## ZrO$_{2}$ covered by crystalline MoN
r2SCAN meta-GGA results
remark: a learned potential made the glass
workfunction of the detached gate metal: 4.930 eV
work of separation W$_{sep}$ without relaxation: 2.594 J m-2

## crystalline MoZr on amorphous HfO2 with 7 O/nm² between them
r2SCAN meta-GGA results
remark: a learned potential made the glass
workfunction of the detached gate metal: 3.934 eV
work of separation W$_{sep}$ without relaxation: 2.979 J m-2

## crystalline ReZr on amorphous ZrO2 with 2 O/nm² between them
r2SCAN meta-GGA results
remark: a learned potential made the glass
workfunction of the detached gate metal: 3.733 eV
work of separation W$_{sep}$ without relaxation: 4.449 J m-2

## Al$_{2}$O$_{3}$ covered by Al$_{3}$Ag
r2SCAN meta-GGA results
remark: a learned potential made the glass
workfunction of the detached gate metal: 4.158 eV
work of separation W$_{sep}$ without relaxation: 1.421 J m-2